Computed values

monoclinic CdAl₄SbAsP₂Se (Pm, monoclinic) | DFT-HSE06 | mean distance from As to its 4 nearest neighbours: 2.483 Å | mean distance from P to its 4 nearest neighbours: 2.413 Å
monoclinic In₆P₄SbAs (Pm, monoclinic) | DFT-r2SCAN | mean distance from As to its 4 nearest neighbours: 2.631 Å | mean distance from Sb to its 4 nearest neighbours: 2.775 Å
monoclinic RbBe₄As₂P (C2/m, monoclinic) | DFT-PBEsol | mean distance from As to its 4 nearest neighbours: 2.234 Å
monoclinic InGa₃Al₄As₈ (C2, monoclinic) | DFT-HSE06 | mean distance from As to its 4 nearest neighbours: 2.482 Å
triclinic Zn₄As₅P₃ (P1, triclinic) | DFT-r2SCAN | mean distance from As to its 4 nearest neighbours: 2.410 Å
triclinic InAl₅P₂BiAs₃ (P1, triclinic) | DFT-PBEsol | mean distance from As to its 4 nearest neighbours: 2.495 Å
orthorhombic InGa₃AsPSb₂ (I2₁2₁2₁, orthorhombic) | DFT-HSE06 | mean distance from As to its 4 nearest neighbours: 2.578 Å
monoclinic CrAsS₄ (C2/m, monoclinic) | r2SCAN+rVV10 | mean distance from As to its 4 nearest neighbours: 2.188 Å
triclinic Be₂GeSiAsP₃ (P1, triclinic) | DFT-r2SCAN | mean distance from As to its 4 nearest neighbours: 2.312 Å